| formula | symmetry | case | method | remark | result |
|---|---|---|---|---|---|
| Ge2NiPt(100) surface | Pmn2_1, no. 31 | 7.3 Å thick film | PW91 | doubtful: it includes the strain energy of another functional's geometry | surface energy 1.19 J/m2 |
| Co2Cu2Al | Imm2 | (110) surface, 4.1 Å film | DFT-PBEsol | - | density of states within about 0.2 eV of the Fermi level 0.774 states/eV per atom; spin polarisation near the Fermi level -46.15 %; largest spin moment on one atom 1.622 μB |